Simulation summary

Within r2SCAN meta-GGA, LiTbMgHg4 (Amm2) is found to have a mean atomic volume of 21.5 Å³/atom.
Within r2SCAN+rVV10, LiAgO2 (P21/m) is found to have a mean atomic volume of 11.6 Å³/atom.